{"compound": "Mg2Te3O8", "space_group": "C2/c", "method": "r²SCAN, of the electrons alone, at long wavelengths", "Δn": 0.258, "real part of the refractive index": 1.921}
{"compound": "pseudobrookite-type Sc2TiO5", "method": "HSE06, of the electrons alone, at long wavelengths", "Δn": 0.060, "real part of the refractive index": 2.015}
{"compound": "Sm2MgHfO6", "space_group": "P21/c", "method": "r²SCAN, of the electrons alone, at long wavelengths", "Δn": 0.060, "real part of the refractive index": 2.039}
{"compound": "Sr2PbBi2Si3O12", "space_group": "P-1", "method": "r²SCAN, of the electrons alone, at long wavelengths", "Δn": 0.054, "real part of the refractive index": 1.920}
{"compound": "Hf3SnO8", "space_group": "P2", "method": "r²SCAN, of the electrons alone, at long wavelengths", "Δn": 0.068, "real part of the refractive index": 2.078}
{"compound": "ScAlO3 perovskite", "method": "HSE06, of the electrons alone, at long wavelengths", "Δn": 0.047, "real part of the refractive index": 1.967}
{"compound": "NdSm2Ta3O12", "space_group": "C2/c", "method": "r²SCAN, of the electrons alone, at long wavelengths", "Δn": 0.109, "real part of the refractive index": 2.074}
{"compound": "LaSc(BO3)2", "space_group": "P21", "method": "r²SCAN, of the electrons alone, at long wavelengths", "Δn": 0.108, "real part of the refractive index": 1.923}